Calculated properties

Compound	Symmetry	System	Functional	Result
Cs$_2$Li$_2$As	R$\bar{3}$m	-	rev-vdW-DF2	monolayer ionization potential 2.51 eV; vacuum potential step across an isolated monolayer 0.00 eV; calculated bulk-to-monolayer band-gap widening 0.00 eV; total magnetic moment per area of an isolated single layer 0 μB per nm²; area-normalized exfoliation energy 18.9 meV/Å^2
Ga2GeSe	I-42d	(110) surface	DFT-r2SCAN	VBM depth below vacuum 5.07 eV
Cd$_3$Te$_2$S	Imm2	carriers: holes, per-atom: 0.1	DFT-r2SCAN	SC transition temperature (r2SCAN, hole-doped, 0.1 h⁺/atom) 0.0 K; superconducting T$_c$ from an anisotropic r2SCAN calculation at a hole concentration of 0.1 per atom 0.0 K; e-ph coupling parameter for 0.1 doped holes per atom using the r²SCAN functional 0.33; logarithmic average phonon frequency ω$_{log}$ at 0.1 holes per atom in r2SCAN 5.4 meV
Cr$_5$B$_3$	I4/mcm	(211) slab, no spin	DFT-r2SCAN	surface formation energy 3.84 J/m2
AgInS$_2$ (silver indium sulfide)	Pna2$_1$	-	Boltzmann equation in r2SCAN	relative coherence contribution to the lattice thermal conductivity at room temperature (BTE, r2SCAN) 11.51 %; κ$_L$,max/κ$_L$,min at room temperature (r2SCAN, BTE) 1.17; κ$_{lat}$ along the lowest-conductivity axis (T = 300 K, BTE, r²SCAN) 0.82 W m⁻¹ K⁻¹; mean ratio of phonon line width to phonon frequency at room temperature (DFT-BTE, r2SCAN) 2.92 %; Tr(κ$_L$)/3 (r2SCAN, T = 300 K) 0.879 W m⁻¹ K⁻¹
Y5AlS4	I4/m	-	DFT-r2SCAN	spin polarization of the current (negative for minority spin) 0.00 %; smallest principal value of the plasma frequency tensor 3.45 eV; maximum plasma frequency over all directions 4.28 eV; electron mean free path–resistivity product λρ_0 23.0 10⁻¹⁶ Ω m²; (ρλ)_min (best transport axis) 18.1 10⁻¹⁶ Ω m²; ρλ figure of merit along the least favorable axis 26.6 10⁻¹⁶ Ω m²
Ag$_3$SnTe$_3$	P2$_1$/c	-	HSEsol	calculated E$_g$ (direct) 0.91 eV; D$_{calc}$ 6.56 g/cm³; decomposition energy ΔE$_d$ (compound minus competing phases) 67 meV/atom
MgAs2O6	P-31m	-	DD-r2SCANH with spin-orbit coupling	DD-r2SCANH minimum direct gap minus fundamental gap 0.12 eV